Computed values

1. full-Heusler NbFe2Al [Fm-3m, #225], +0.75% (001) biaxial strain: PET-OMat-S (machine-learned potential) (remark: without LO-TO splitting) ω_max(Γ) 333 cm⁻¹